Simulation summary

We ran r2SCAN+rVV10 on iron-doped HfO₂ in the polar Pca2_1 phase, Fe on 18.8% of cation sites with compensating V_O on 4.69% of O sites (fully relaxed at zero stress, one Hf₂₆Fe₆O₆₁ special quasirandom structure, uniform switching path that exchanges the polar and spacer layers) (remark: not checked against measurements; an electronic state is unsure) and found that its polarization reversal barrier is 27.3 meV per formula unit, its energy of the switched state relative to the initial state, with the dopant sites unchanged is 12.8 meV per formula unit and its ferroelectric polarization P_s along c, half of the total reversal 2P_s is 40.5 μC/cm².
When In-doped, O-deficient tetragonal Hf₀.₅Zr₀.₅O₂ (P42/nmc) with In on 12.5% of cation sites and compensating vacancies on 3.12% of O sites (σ = 0, single SQS configuration, Hf₁₄Zr₁₄In₄O₆₂) is calculated with DFT-r2SCAN (remark: the same calculation in r2SCAN+rVV10 missed its lab check; the tetragonal cell is distorted, and is tetragonal only on average; the cell is held, and may deform if free; linear only in small fields; functionals disagree widely), the tr(ε^S)/3 (static, relative) is 32.1, the smallest principal static relative permittivity, strain-clamped is 22.3, the intermediate principal component of the static permittivity tensor (clamped) is 33.5 and the largest principal static dielectric constant at fixed strain is 40.4.
We ran DFT-PBEsol on cubic Au2 Na1 (Fd3̄m) (crystal structure from r2SCAN) and found that its ρ₀λ product (constant mean free path approximation) is 15.5 ×10⁻¹⁶ Ω m².
When the etch step (*O)Si(OH)3 + HCOOH(g) → *OH + Si(OCHO)(OH)3(g) (HCOOH breaking the last Si-O back bond; once the site has reacted with 1 H2O) on α-quartz SiO2(0001) with 9.7 geminal silanols per nm² (1.44 nm² cell) is calculated with transition-state theory on r2SCAN+rVV10 (remark: this method missed its lab check on barriers), the log10 of the rate in s⁻¹ at which a free site reacts over the barrier with the gas at 1 Torr, 250 °C is -14.3, the log10 of the rate in s⁻¹ at which a free site reacts over the barrier with the gas at 1 Torr, 600 °C is -8.6, the log10 of the kinetic constant in s⁻¹ for the adsorbed molecule passing over the barrier at 25 °C is -25.1, the log10 of the kinetic constant in s⁻¹ for the adsorbed molecule passing over the barrier at 250 °C is -9.6 and the log10 of the kinetic constant in s⁻¹ for the adsorbed molecule passing over the barrier at 600 °C is -1.3.
We ran ωB97M-V//r2SCAN+rVV10 on SiF2 adsorbed on Si(100)-(2×1), with one Cl on each dimer atom (coverage 0.85 per nm², intact) (remark: not checked against measurements; at best metastable, as a reacted form is lower in r2SCAN+rVV10) and found that its E_ad (negative values indicate attraction to the surface) is -0.21 eV.
When a regular Si-O bond near the interface of nitrided SiO2 on Si(001) (0.9 Å into the amorphous SiO2 from interface 1, total charge 0, reaction: among the atoms of Si-O + H2, a step that breaks H-H and forms Si-H and O-H) is calculated with DFT-HSE06 (remark: one path at one site in one model; a more direct path may be much lower; not checked against measurements), the barrier for the forward reaction is 2.84 eV and the barrier height for the reverse reaction is 0.55 eV.
We ran ωB97X-D3(BJ) on gaseous IrBr3⁺ (quartet, cation of: iridium tribromide) (remark: a ground state's spin is unsure) and found that its Hirshfeld charge on Ir is 0.37 e, its least positive Hirshfeld partial charge among the bromine atoms is 0.18 e, its maximum Hirshfeld atomic charge q_max(Br) is 0.26 e, its Hirshfeld spin population on the Ir atom is 1.67, its minimum Hirshfeld spin population on any Br atom is 0.44 and its maximum Hirshfeld net spin (α − β) at any one bromine centre is 0.45.
When a C atom (bonded to 3 H and Sb; one of 3 alike) of gaseous trimethylantimony (SbMe3) (free molecule) is calculated with r2SCAN ΔSCF on r2SCAN+rVV10 geometries (remark: its lab check passed, but lacked some of these elements), the C 1s CEBE (vs. vacuum, calibrated to one measured line) is 289.76 eV, the C 1s CLS relative to C coordinated to 4 H in an isolated CH₄ molecule is -1.08 eV, the C 1s BE shift, initial-state part (reference: C bonded to 4 H in gas-phase CH₄) is 0.26 eV and the core-hole screening part of the C 1s CLS relative to C coordinated to 4 H in an isolated CH₄ molecule is -1.34 eV.